At the LDA level, HfTiB2 [P4/mmm] (on the lattice of HfTiC2) shows a computed VBM–CBM gap of 0.00 eV. According to HSE06@PBE, zincblende aluminum arsenide has a computed smallest direct gap of 2.807 eV. As measured, AlAs (F-43m) has a smallest direct gap of 3.03 eV (zincblende, 300 K, excitonic gap, high impurity content, photoluminescence).